DFT results

Q: What does PET-OMAD-S (machine-learned potential) give for Au3InSnBi (R3) (+3.6% shear strain between [11-20] and [1-100])?
A: The energy relative to the unstrained cell is 0.753 meV/atom and the shear stress is 0.230 GPa.

Task: estimate the GAM result for ordered Cs0.5Li0.5I (P4/nmm) (ε = +3% along [001], all other strain components zero).
Answer: energy relative to the unstrained cell 1.926 meV/atom and uniaxial stress, positive in tension 0.542 GPa

Q: What does DFT (PBEsol) give for Cs2ZnF5 (cesium zinc fluoride) (P4/mmm) ((001)-plane biaxial strain: -2%)?
A: The energy relative to the unstrained cell is 1.429 meV/atom and the mean in-plane stress, positive in tension is -0.614 GPa.

Q: What does SevenNet-l3i5 (machine-learned potential) give for Zr2TiPt3GeSi2 (Imm2) (sheared by +0.75% between the [010] and [001] axes)?
A: The energy relative to the unstrained cell is 0.132 meV/atom and the shear stress is 0.291 GPa.

Q: What does DFT-LDA give for Mg2C3 (C2/m) (+1.5% biaxial strain in the (100) plane)?
A: The energy relative to the unstrained cell is 2.113 meV/atom and the mean in-plane stress, positive in tension is 2.145 GPa.

Task: estimate the DFT (PBEsol) result for LiInSSe (I212121) (+3% uniaxial strain along [100]).
Answer: energy relative to the unstrained cell 1.510 meV/atom and uniaxial stress, positive in tension 0.699 GPa

Q: What does r2SCAN meta-GGA give for wurtzite ZnSe ((11-20)-plane biaxial strain: -1%)?
A: The energy relative to the unstrained cell is 1.813 meV/atom and the mean in-plane stress, positive in tension is -1.196 GPa.

Task: estimate the TM result for Be3ZnS2Se2 (R3m) ((0001)-plane biaxial strain: -3%).
Answer: energy relative to the unstrained cell 17.89 meV/atom and mean in-plane stress, positive in tension -6.006 GPa

Task: estimate the TM result for rhombohedral KNbO3 (R3m) (under uniaxial strain of +0.75% in the [1-100] direction) (remark: doubtful: the cells may differ in a second way, such as a distortion that only some of them made, so their differences needn't come from the stated change).
Answer: energy relative to the unstrained cell 0.026 meV/atom and uniaxial stress, positive in tension 0.351 GPa

Task: estimate the Tersoff (force field) result for zinc-blende BeO ((110)-plane biaxial strain: +1%).
Answer: energy relative to the unstrained cell 2.371 meV/atom and mean in-plane stress, positive in tension 5.036 GPa

Q: What does PET-OMat-S (machine-learned potential) give for the Sr-Pd-In compound SrPd2In (P63/mmc) (under uniaxial strain of -1% in the [11-20] direction)?
A: The energy relative to the unstrained cell is 0.544 meV/atom and the uniaxial stress, positive in tension is -0.737 GPa.

Task: estimate the DFT-LDA result for Y2C3N6 (C2/m) (-1.5% biaxial strain in the (001) plane).
Answer: energy relative to the unstrained cell 3.270 meV/atom and mean in-plane stress, positive in tension -2.969 GPa

Task: estimate the DFT (PBEsol) result for RbK3Zn2As2H2 (Pm) (-1.2% uniaxial strain along [001]).
Answer: energy relative to the unstrained cell 0.243 meV/atom and uniaxial stress, positive in tension -0.251 GPa

Task: estimate the r2SCAN+D3(BJ)-ATM result for InGa2AlO6 (indium gallium aluminum oxide) (R-3) ((0001)-plane biaxial strain: +1.5%).
Answer: energy relative to the unstrained cell 7.428 meV/atom and mean in-plane stress, positive in tension 7.457 GPa

Q: What does r2SCAN meta-GGA give for SrBi2O6 (strontium bismuth oxide) (P-31m) (+4.5% biaxial (10-10) strain at constant perpendicular cell length)?
A: The energy relative to the unstrained cell is 32.47 meV/atom and the mean in-plane stress, positive in tension is 6.497 GPa.

Q: What does vdW-DF2 give for Cu (Fm-3m) (+5.4% shear strain between [001] and [110]) (remark: doubtful)?
A: The energy relative to the unstrained cell is 9.988 meV/atom.

Task: estimate the PET-MAD-S 1.6 (machine-learned potential) result for In2GeTe (I-42d) ((001)-plane biaxial strain: +1.6%).
Answer: energy relative to the unstrained cell 2.884 meV/atom and mean in-plane stress, positive in tension 0.891 GPa

Q: What does DFT (PBEsol) give for Rb2Sc2F4Br3Cl (I4mm) (-4.5% biaxial strain in the (001) plane, other dimensions held)?
A: The energy relative to the unstrained cell is 48.17 meV/atom and the mean in-plane stress, positive in tension is -7.955 GPa.

Task: estimate the DFT (PBEsol) result for the Ta-Pt-Pd compound Ta2PtPd (Cmmm) (+1.5% biaxial (001) strain at constant perpendicular cell length) (remark: doubtful).
Answer: energy relative to the unstrained cell 12.89 meV/atom

Task: estimate the PET-OMat-S (machine-learned potential) result for RbK2InCl4 (rubidium potassium indium chloride) (P2/m) ((001)-plane biaxial strain: -1.5%).
Answer: energy relative to the unstrained cell 1.154 meV/atom and mean in-plane stress, positive in tension -0.360 GPa

Q: What does r2SCAN+rVV10 give for NaCuHgSnSe4 (I-4) (-1.2% biaxial strain in the (110) plane)?
A: The energy relative to the unstrained cell is 1.903 meV/atom and the mean in-plane stress, positive in tension is -0.941 GPa.

Q: What does r2SCAN meta-GGA give for orthorhombic LaTaO4 (ε = +2% along [010], all other strain components zero)?
A: The energy relative to the unstrained cell is 2.497 meV/atom and the uniaxial stress, positive in tension is 2.830 GPa.

Q: What does vdW-DF3-opt2 give for HfSnO4 (hafnium tin oxide) (I-4m2) ((110)-plane biaxial strain: -0.8%)?
A: The energy relative to the unstrained cell is 1.005 meV/atom and the mean in-plane stress, positive in tension is -1.369 GPa.

Task: estimate the GFN1-xTB (tight binding) result for B2NP (Pmc21) (+3.6% biaxial strain in the (001) plane, other dimensions held).
Answer: energy relative to the unstrained cell 40.11 meV/atom and mean in-plane stress, positive in tension 18.61 GPa